When manganous fluoride [P-31m] is calculated with DFT (PBE), the enthalpy of formation is -2.3 eV per atom. In experiments on MnF2 (P42/mnm), the formation enthalpy is -190 kcal/mol (298 K).

We ran DFT (PBE) on KNa5O3 [P21/m] and found that its enthalpy of formation is -1.1 eV per atom.

When Sn3S13 [Cm] is calculated with r²SCAN+rVV10, the enthalpy of formation is -0.3 eV per atom.

We ran r²SCAN+rVV10 on Be12 Mn1 [I4/mmm] and found that its enthalpy of formation is -0.1 eV per atom.

When Ag1 F4 Sc1 [I4/mcm] is calculated with r2SCAN meta-GGA, the enthalpy of formation is -3.2 eV per atom.

When LuSeF [Pnma] is calculated with r²SCAN+rVV10, the enthalpy of formation is -3.1 eV per atom.

When Ga1 In1 O6 Zn3 [R3m] is calculated with r2SCAN meta-GGA, the enthalpy of formation is -1.8 eV per atom.

We ran r²SCAN+rVV10 on Nb1 Rb3 S2 Se2 [Fmm2] and found that its enthalpy of formation is -1.4 eV per atom.

When I5 Mn1 W1 [Ama2] is calculated with r²SCAN+U, the enthalpy of formation is -0.5 eV per atom.

We ran DFT (PBE) on Cl1 Ga1 S1 [Pca2_1] and found that its enthalpy of formation is -0.9 eV per atom.

We ran r2SCAN meta-GGA on Cd1 Ir2 Se4 [Fd-3m] (spin-unpolarized) and found that its enthalpy of formation is -0.5 eV per atom.

We ran r²SCAN+rVV10 on Au2 Br2 Cl4 Re1 [P2_12_12] and found that its enthalpy of formation is -0.5 eV per atom.

When PdSeS [Pc] is calculated with vdW-DF3-opt2, the enthalpy of formation is -0.3 eV per atom.

When RbBrF4 [I4/mcm] is calculated with PBE0, the enthalpy of formation is -1.6 eV per atom.

When BaO [Cmcm] is calculated with r²SCANh, the enthalpy of formation is -2.6 eV per atom. When BaO (NaCl type, Fm-3m) is measured, the formation enthalpy is -553.5 kJ/mol (298 K).

We ran r2SCAN meta-GGA on Ca2 Ge3 Mn5 [I4/mmm] and found that its enthalpy of formation is -0.4 eV per atom.